Simulation summary

L12 PtPd3 (-3% biaxial strain in the (001) plane) was studied in DFT-LDA, where its cell volume per atom equals 14.0 Å³ per atom.
Mg6LaSc in P4/mmm, no. 123 was studied in r2SCAN meta-GGA, where its calculated band gap equals 0.00 eV.
Within DFT (PBEsol), W3Mo in P4/mmm, no. 123 is found to have a Debye temperature derived from elastic moduli of 391.6 K.
Within DFT-LDA, MgZnS2 in P-4m2 is found to have a calculated band gap of 2.59 eV.